Calculated properties

amorphous SiO2 surface bearing 4.1 OH groups per nm², reaction [C7H17NO2Si]H* + Ru(EtCp)2 → [C7H17NO2Si]Ru(EtCp)* + EtCpH (Ru(EtCp)2 = bis(ethylcyclopentadienyl)ruthenium) at a full inhibitor layer of (3-aminopropyl)triethoxysilane (bound by APTES + H* → SiC7H18NO2* + C2H6O; 1.4 per nm²), 1.45 nm² periodic slab, gas held at 10 Pa; transition-state theory on r²SCAN+rVV10 (remark: not checked against measurements; an unconfirmed saddle; one patch of a glass that a learned potential made; the separated products may be too high; the slab has a lower form; with estimated vibrations); log10 of the net rate per site in s⁻¹ at 150 °C, ignoring competing reactions -28.6; log10 of the net rate per site in s⁻¹ at 250 °C, ignoring competing reactions -22.9; log10 of the net rate per site in s⁻¹ at 350 °C, ignoring competing reactions -19.0